clean (0001) surface of cobalt, reaction Ru(tmm)(CO)3 → Ru(tmm)(CO)2* + CO* (Ru(tmm)(CO)3 = tricarbonyl(trimethylenemethane)ruthenium) at a full inhibitor layer of butylphosphonic acid (bound by BuPO3H2 → PC4H10O3* + ½ H2; 5.4 per nm²), less one molecule per cell,, 1.47 nm² cell, gas at 10 Pa
functional: transition-state theory on optB88-vdW//r2SCAN+rVV10
remark: not checked against measurements; from a constrained structure, not a true saddle; the inhibitors move aside, over an unknown barrier; the top may be a constrained point on the way into the layer; with estimated vibrations
log10(k/s⁻¹) from the adsorbed state at 250 °C: -34.6

AlN(0001) terminated by 75% Al-NH2 and 25% Al-NH3, following the surface step N-H(s) + MoOCl4 → N-MoOCl3(s) + HCl, reaction MoOCl3* + H2 → MoHOCl2* + HCl, 1.00 nm² cell, gas at 10 Pa
functional: transition-state theory on ωB97M-V//r2SCAN+rVV10
remark: not checked against measurements; the polar slab has an unscreened field; the precursor's own reaction is doubtful
log10(k/s⁻¹) from the adsorbed state at 250 °C: -0.4
log10 of the backward rate constant (s⁻¹) at 250 °C: 6.5
−kB d ln k_des/d(1/T) of the gaseous product at 250 °C: 0.22 eV
log10(k_des/s⁻¹) of the gaseous product at 250 °C: 13.0
log10 of the reactive uptake coefficient at 250 °C: -12.8

clean (111) surface of copper, reaction [C4H9S]* + Hf(OiPr)4 → OiPr* + [C4H9S]Hf(OiPr)3 (Hf(OiPr)4 = tetraisopropoxohafnium) at a full inhibitor layer of butanethiol (bound by BuSH → C4H9S* + ½ H2; 6.1 per nm²), less one molecule per cell,, 1.48 nm² cell, gas at 10 Pa
functional: transition-state theory on rev-vdW-DF2//r2SCAN+rVV10
remark: not checked against measurements; a higher saddle may lie on the way; a surface atom is drawn up, over an unknown barrier; an inhibitor lifts off the surface, over an unknown barrier; from a constrained structure, not a true saddle; the true top may be higher; with estimated vibrations
log10(k/s⁻¹) from the adsorbed state at 250 °C: -13.9

a-HfO2 with an OH site density of 6.7 sites/nm², reaction Hf(NMe2)4 → HfC8H24N4(H)* (in which the surface's O-H bond parts, with what it took from the surface in brackets; Hf(NMe2)4 = tetrakis(dimethylamido)hafnium) at a full inhibitor layer of dichlorodimethylsilane (bound by SiMe2Cl2 + H* → SiC2H6Cl* + HCl; 3.3 per nm²), 1.19 nm² cell, gas at 10 Pa
functional: transition-state theory on ωB97M-V//r2SCAN+rVV10
remark: not checked against measurements; one patch of a glass that a learned potential made; with estimated vibrations
log10(k/s⁻¹) from the adsorbed state at 250 °C: 1.2

a-Al2O3 with an OH site density of 7.2 sites/nm², reaction O-[C5H10F3Si]* + MoCl5 → O-MoCl4* + [C5H10F3Si]Cl at a full inhibitor layer of (dimethylamino)dimethyl(3,3,3-trifluoropropyl)silane (bound by SiMe2(C2H4CF3)(NMe2) + H* → SiC5H10F3* + C2H7N; 1.8 per nm²), 1.11 nm² cell, gas at 10 Pa
functional: transition-state theory on r2SCAN+rVV10
remark: not checked against measurements; a higher saddle may lie on the way; an unconfirmed saddle; one patch of a glass that a learned potential made; other bonds change too; the slab has a lower form; with estimated vibrations
log10(k/s⁻¹) from the adsorbed state at 400 °C: 3.1

clean (110) surface of tungsten, reaction [C4H9S]* + SiH(NMe2)3 → NMe2* + [C4H9S]SiH(NMe2)2 (SiH(NMe2)3 = tris(dimethylamino)silane) at a full inhibitor layer of butanethiol (bound by BuSH → C4H9S* + ½ H2; 6.1 per nm²), less one molecule per cell,, 1.48 nm² cell, gas at 10 Pa
functional: transition-state theory on optB88-vdW//r2SCAN+rVV10
remark: not checked against measurements; from a constrained structure, not a true saddle; the reference layer relaxed to a lower form; with estimated vibrations
log10(k/s⁻¹) from the adsorbed state at 250 °C: -35.2

a-Si3N4 with 4.3 NH2/nm² and 4.3 NH/nm², reaction N-H* + Ir(MeCp)(chd) → N-Ir(MeCp)(chd·H)* (Ir(MeCp)(chd) = (1,3-cyclohexadiene)(methylcyclopentadienyl)iridium), 1.16 nm² cell, gas at 10 Pa
functional: transition-state theory on optB88-vdW//r2SCAN+rVV10
remark: r2SCAN+rVV10 missed its lab check on sticking probabilities; its edge-sharing tetrahedra may be unusually reactive; one patch of a glass that a learned potential made; the saddle may be that of another motion; the slab has a lower form; with estimated vibrations
log10(k/s⁻¹) from the adsorbed state at 250 °C: -5.8

a-WO3 surface (4.1 OH nm⁻²) representing the native oxide of tungsten, reaction O-[C6H11]* + HfCl4 → O-HfCl3* + [C6H11]Cl at a full inhibitor layer of 3-hexyne (bound by hexyne + H* → C6H11*; 2.7 per nm²), less one molecule per cell,, 1.46 nm² cell, gas at 10 Pa
functional: transition-state theory on rev-vdW-DF2//r2SCAN+rVV10
remark: not checked against measurements; from a constrained structure, not a true saddle; its electronic state is in doubt; one patch of a glass that a learned potential made; other bonds change too; with estimated vibrations
log10(k/s⁻¹) from the adsorbed state at 250 °C: -12.3

Si0.5Ge0.5(100)-(2×1), with one H on each dimer atom, reaction Si-H* + SiH3Cl → Si-Cl* + SiH4, 1.22 nm² cell, gas at 10 Pa
functional: transition-state theory on optB88-vdW//r2SCAN+rVV10
remark: r2SCAN+rVV10 missed its lab check on sticking probabilities; one random arrangement of the alloy; with estimated vibrations
log10(k/s⁻¹) from the adsorbed state at 250 °C: -2.7

wurtzite CoO(0001) with 5.7 bridging OH per nm² (a model of cobalt's native oxide), reaction O-H* + Ru(cymene)(chd) → O-Ru(cymene)(chd·H)* (Ru(cymene)(chd) = (1,3-cyclohexadiene)(p-cymene)ruthenium), 1.40 nm² cell, gas at 10 Pa
functional: transition-state theory on optB88-vdW//r2SCAN+rVV10
remark: r2SCAN+rVV10 missed its lab check on sticking probabilities; a lower path may exist; this method nearly closes the oxide's gap
log10(k/s⁻¹) from the adsorbed state at 250 °C: 3.2

hydroxyl-covered hexagonal La2O3(0001) (OH coverage 10.0 nm⁻²), reaction [C4H9S]* + HfCl4 → Cl* + [C4H9S]HfCl3 at a full inhibitor layer of butanethiol (bound by BuSH + OH* → C4H9S* + H2O; 5.8 per nm²), less one molecule per cell,, 1.20 nm² cell, gas at 10 Pa
functional: transition-state theory on HSE06-D3(BJ)//r2SCAN+rVV10
remark: not checked against measurements; from a constrained structure, not a true saddle; other bonds change too; the slab has a lower form; the surface has many forms, and lower ones may exist; the true top may be higher; with estimated vibrations
log10(k/s⁻¹) from the adsorbed state at 250 °C: 3.3

TiN(111) + 1 ML O (next-layer N sites) + 1/3 ML H (on O), reaction O-[C6H11]* + Ru(EtCp)2 → O-Ru(EtCp)* + [C6H11]EtCp (Ru(EtCp)2 = bis(ethylcyclopentadienyl)ruthenium) at a full inhibitor layer of 3-hexyne (bound by hexyne + H* → C6H11*; 3.1 per nm²), 1.62 nm² cell, gas at 10 Pa
functional: transition-state theory on rev-vdW-DF2//r2SCAN+rVV10
remark: not checked against measurements; from a constrained structure, not a true saddle; other bonds change too; with estimated vibrations
log10(k/s⁻¹) from the adsorbed state at 250 °C: -54.5

NiAl (110), bare, reaction MoO2Cl2 → MoOCl2* + O* at a full inhibitor layer of butanethiol (bound by BuSH → C4H9S* + ½ H2; 6.5 per nm²), 0.92 nm² cell, gas at 10 Pa
functional: transition-state theory on rev-vdW-DF2//r2SCAN+rVV10
remark: not checked against measurements; from a constrained structure, not a true saddle; includes a rearrangement of the surface; the inhibitors move aside, over an unknown barrier; the top may be a constrained point on the way into the layer; with estimated vibrations
log10(k/s⁻¹) from the adsorbed state at 400 °C: -2.3

clean (0001) surface of ruthenium, reaction RuCp2 → C10H9Ru* + H* (by C-H scission; RuCp2 = bis(cyclopentadienyl)ruthenium) at a full inhibitor layer of ethanol (bound by EtOH → C2H5O* + ½ H2; 5.7 per nm²), less one molecule per cell,, 1.57 nm² cell, gas at 10 Pa
functional: transition-state theory on optB88-vdW//r2SCAN+rVV10
remark: not checked against measurements; from a constrained structure, not a true saddle; the inhibitors move aside, over an unknown barrier; the top may be a constrained point on the way into the layer; with estimated vibrations
log10(k/s⁻¹) from the adsorbed state at 250 °C: 7.4
log10 of the backward rate constant (s⁻¹) at 250 °C: 12.2

methylated amorphous SiO2 (a model of SiOCH), with 2.8 Si-CH3 and 1.4 OH per nm², reaction O-[C3H9Si]* + AlHMe2 → O-AlHMe* + [C3H9Si]Me (AlHMe2 = hydridodimethylaluminium) at a full inhibitor layer of (dimethylamino)trimethylsilane (bound by SiMe3(NMe2) + H* → SiC3H9* + C2H7N; 0.7 per nm²), 1.45 nm² cell, gas at 10 Pa
functional: transition-state theory on optB88-vdW//r2SCAN+rVV10
remark: not checked against measurements; one patch of a glass that a learned potential made; the slab may have a lower form; with estimated vibrations
log10(k/s⁻¹) from the adsorbed state at 250 °C: -1.5

NH2/H-terminated Si(100)-(2×1) (one of each per dimer, all NH2 on the same side of the dimer row), reaction Si-H* + HfCp(NMe2)3 → Si-Hf(C5H5)(NMe2)2* + HNMe2 (HfCp(NMe2)3 = (cyclopentadienyl)tris(dimethylamido)hafnium), 1.18 nm² cell, gas at 10 Pa
functional: transition-state theory on rev-vdW-DF2//r2SCAN+rVV10
remark: this method missed its lab check on sticking probabilities; a lower path may exist; with estimated vibrations
log10(k/s⁻¹) from the adsorbed state at 250 °C: 3.1

distorted bare cubic TaN(100) surface, reaction RuCpEt(CO)2 → C9H9O2Ru* + H* (by C-H scission, with the H going to the surface's N; RuCpEt(CO)2 = dicarbonyl(cyclopentadienyl)(ethyl)ruthenium), 1.54 nm² cell, gas at 10 Pa
functional: transition-state theory on optB88-vdW//r2SCAN+rVV10
remark: r2SCAN+rVV10 missed its lab check on sticking probabilities; a structure isn't fully relaxed; its electronic state is in doubt; the ideal slab's distortion is peculiar to this cell; with estimated vibrations
log10(k/s⁻¹) from the adsorbed state at 250 °C: -2.1

Ge(100)-(2×1):H with one H per dimer atom, reaction Si2H6 → SiH3* + SiH3*, 1.28 nm² cell, gas at 10 Pa
functional: transition-state theory on optB88-vdW//r2SCAN+rVV10
remark: r2SCAN+rVV10 missed its lab check on sticking probabilities; a lower path may exist; with estimated vibrations
log10(k/s⁻¹) from the adsorbed state at 250 °C: -9.9

amorphous TiO2 surface of 4.1 OH/nm² carrying the O-MoO2Br* product of the MoO2Br2 step O-H* + MoO2Br2 → O-MoO2Br* + HBr, reaction MoO2Br* + H2 → MoHOBr(OH)*, 1.46 nm² cell, gas at 10 Pa
functional: transition-state theory on HSE06-D3(BJ)//r2SCAN+rVV10
remark: not checked against measurements; one patch of a glass that a learned potential made; the precursor's own reaction is doubtful; with estimated vibrations
log10(k/s⁻¹) from the adsorbed state at 250 °C: -6.1